| formula | symmetry | case | functional | remark | result |
|---|---|---|---|---|---|
| LiSnNO | R3m, #160 | - | DFT-r2SCAN | - | average electron effective mass 0.20 m_0 |
| Li₄Sr₃Sn₂N₆ | C2/m, #12 | - | DFT-r2SCAN | doubtful | m_h* (harmonic average over directions) 0.711 m_0 |
| Mg2HgZnTe4 | P-4m2 | - | DFT-HSE06 | - | calculated bandgap energy 1.8 eV |
| cubic antiperovskite Ca₃GeO | - | ε_[001] = +1.5%, uniaxial | DFT-HSE06 | - | wavenumber of the lowest-lying optical phonon at the Brillouin zone centre (negative if imaginary) 100.9 cm^-1 |
| ZrGe₅Ta₂C₂ | I4/mmm, #139 | - | DFT-r2SCAN | - | formation energy 0.9 eV atom⁻¹ |
| ZnGa2SeSTe2 | P1 | -2% biaxial strain in the (100) plane | DFT (LDA) | - | strain energy per atom 5.271 meV/atom; average in-plane stress (tensile positive) -1.715 GPa |
| KInC₂O₆ | R-3, #148 | - | r2SCAN+D3(BJ)-ATM | - | average volume per atom 13 A^3/atom |
| ScGaO₃ | R-3c, #167 | - | HISS | - | calculated bandgap energy 6.7 eV |
| Li₂HfP₂ | P-3m1, #164 | - | DFT-r2SCAN | - | mass density 5.037 g/cm³; avg. NN distance r_NN 2.476 Å; length of lattice vector a 3.836 Å; unit-cell parameter c 6.578 Å; ⟨d_NN⟩ (Li site, 4-fold coordination) 2.480 Å |
| ordered Mg₀.₅Zn₀.₅S₀.₅Se₀.₅ | P-4m2, #115 | (001) plane strained biaxially by +1% | DFT-PBEsol | without LO-TO splitting | highest optical phonon frequency at Γ 371 cm^-1 |
| YScSi2 | Amm2 | on the lattice of YScGe2 | DFT (LDA) | - | electronic DOS in a window of about ±0.2 eV centered on the Fermi energy 0.618 states/eV per atom; mean carrier speed at the Fermi energy 3.763 10⁵ m/s |
| B₃PAsSb | Cm, #8 | - | DFT-r2SCAN | - | average volume per atom 14 A^3/atom |
| Ba₂ZnCuP₂ | P-6m2, #187 | - | HISS | - | calculated bandgap energy 0.0 eV |
| BeZn₄Se₄Te | Cm, #8 | - | DFT-HSE06 | - | wavenumber of the lowest-lying optical phonon at the Brillouin zone centre (negative if imaginary) 53.93 cm^-1 |
| ZnHfN₂ | R-3m, #166 | - | GAM | - | formation energy -0.4 eV atom⁻¹ |
| V₅Al | Cmmm, #65 | - | optB88-vdW | - | electronic DOS in a window of about ±0.2 eV centered on the Fermi energy 1.025 states/eV per atom |